Simulation summary

Compound; Space group; Method; Result
BaGaGeH; P3m1; r²SCAN; "m_h* (ab plane) 0.34 m0; effective hole mass along the crystallographic c axis 1.3 m0"
ZnB₃O₄(OH)₃; P2₁/c; r²SCAN; "hole mass along the b-axis 4.8 m0; valence-band hole effective mass at an angle of 19° to c 8.0 m0; hole effective mass m_h* at 19° from the (100) normal 22 m0"
RbGdMo₂O₈; P3̄m1; r²SCAN; "m_h* (ab plane) 5.5 m0; effective hole mass along the crystallographic c axis 6.8 m0"
BaSmCuSe₂S; Cmcm; r2SCAN+rVV10; "hole effective mass along the a axis 0.46 m0; hole mass along the b-axis 1.1 m0; effective hole mass along the crystallographic c axis 1.6 m0"
LaCuMnSe₃; P2₁/m; r²SCAN; "hole mass along the b-axis 0.62 m0; hole effective mass along the a axis 6.3 m0; out-of-plane hole effective mass (⊥ ab) 37 m0"
Sc₂V₂O₇; C2/m; r2SCAN+U; "m_h* (33° from a) 1.4 m0; valence-band hole effective mass at an angle of 33° to the reciprocal axis c* 6.4 m0; hole mass along the b-axis 7.6 m0"
InO(OH); Pmn2₁; r²SCAN; "effective hole mass along the crystallographic c axis 1.4 m0; hole effective mass along the a axis 4.5 m0; hole mass along the b-axis 6.7 m0"
La₂MnSnSe₅; Cmc2₁; r2SCAN+rVV10; "hole effective mass along the a axis 0.51 m0; effective hole mass along the crystallographic c axis 1.0 m0; hole mass along the b-axis 2.7 m0"
CuSeO₃; P2₁/c; r2SCAN+rVV10; "hole mass along the b-axis 7.2 m0; hole effective mass m_h* at 22° from the (100) normal 7.7 m0; hole effective mass along [101̄] 12 m0"
RbAg2ThCl8; P-1; r2SCAN+rVV10; "m_h* (14° from a) 0.35 m0; m_h* at 5° from [111] 7.8 m0"
NaBa2AcSe4; P2/m; r2SCAN+rVV10; "m_h* at 2° from [101] 0.84 m0; hole mass along the b-axis 1.3 m0; hole effective mass along [101̄] 4.2 m0"
Ca₆Ni₅O₁₅; P2₁; r2SCAN+U; m_h* (26° from a) 23 m0
Cs5SbS4F2; Amm2; r2SCAN+rVV10; "hole mass along the b-axis 23 m0; effective hole mass along the crystallographic c axis 42 m0"
C₂₂H₁₈CuN₂O₁₈Yb₂; P1̄; r2SCAN+rVV10; "effective mass of holes at 14° to the b-axis 17 m0; hole effective mass m_h* at 15° from the (100) normal 38 m0"
RaNpO3; Imma; r²SCAN; "hole mass along the b-axis 11 m0; effective hole mass along the crystallographic c axis 11 m0; hole effective mass along the a axis 12 m0"
C6H4Cl2; P21/c; r2SCAN+rVV10; "m_h* at 23° from [101] 3.4 m0; hole mass along the b-axis 8.9 m0; m_h* (29° from a) 16 m0"
Ca₆AsP₂I₃; C2/m; r2SCAN+rVV10; "hole mass along the b-axis 1.7 m0; hole effective mass along the a axis 1.7 m0; out-of-plane hole effective mass (⊥ ab) 2.6 m0"
K₃Ho₂ErSe₆; C2/m; r2SCAN+rVV10; "hole effective mass along the a axis 0.49 m0; hole mass along the b-axis 0.49 m0; out-of-plane hole effective mass (⊥ ab) 3.0 m0"
C₈H₁₂FeKN₈; C2/c; r2SCAN+rVV10; "hole effective mass along the a axis 7.8 m0; hole mass along the b-axis 24 m0"
LaSF; Pnma; r²SCAN; "effective hole mass along the crystallographic c axis 1.5 m0; hole mass along the b-axis 1.6 m0; hole effective mass along the a axis 1.7 m0"
Cs₃VS₄; Pnma; r2SCAN+rVV10; "hole effective mass along the a axis 9.2 m0; hole mass along the b-axis 10 m0; effective hole mass along the crystallographic c axis 45 m0"
CaIn2SnO6; R3; r²SCAN; "m_h* (ab plane) 5.4 m0; effective hole mass along the crystallographic c axis 8.4 m0"
RbNaTl2Cl8; I-4; r2SCAN+rVV10; "m_h* (ab plane) 4.6 m0; effective hole mass along the crystallographic c axis 50 m0"
Ba₂PtAmO₆; C2/m; r²SCAN; "m_h* at 15° from [101̄] 4.7 m0; hole mass along the b-axis 5.6 m0; m_h* at 15° from [101] 5.9 m0"
Rb₂Ti₂O₅; C2/m; r²SCAN; "hole mass along the b-axis 4.3 m0; hole effective mass m_h* at 13° from the (100) normal 7.9 m0; valence-band hole effective mass at an angle of 13° to c 21 m0"
CsRbVSe₃; C2/m; r2SCAN+rVV10; "hole mass along the b-axis 2.4 m0; effective hole mass along the crystallographic c axis 33 m0"
Sm₃OSF₅; Pm; r²SCAN; "hole mass along the b-axis 1.4 m0; valence-band hole effective mass at an angle of 5° to c 7.2 m0; hole effective mass m_h* at 5° from the (100) normal 27 m0"
Li₃LaTe₃; R3̄; r2SCAN+rVV10; "m_h* (ab plane) 1.6 m0; effective hole mass along the crystallographic c axis 0.48 m0"
KAg₂Hg₂F₇; Imm2; r²SCAN; hole effective mass along the a axis 11 m0
RaBrF; P4/nmm; r2SCAN+rVV10; "m_h* (ab plane) 2.6 m0; effective hole mass along the crystallographic c axis 4.4 m0"
Ag₂Ga₂TeSe₃; C2; r2SCAN+rVV10; "hole effective mass m_h* at 18° from the (100) normal 0.27 m0; hole mass along the b-axis 0.71 m0; valence-band hole effective mass at an angle of 18° to c 0.86 m0"
SrCa₂PbS₄; Imma; r2SCAN+rVV10; "hole mass along the b-axis 0.50 m0; hole effective mass along the a axis 0.81 m0; effective hole mass along the crystallographic c axis 11 m0"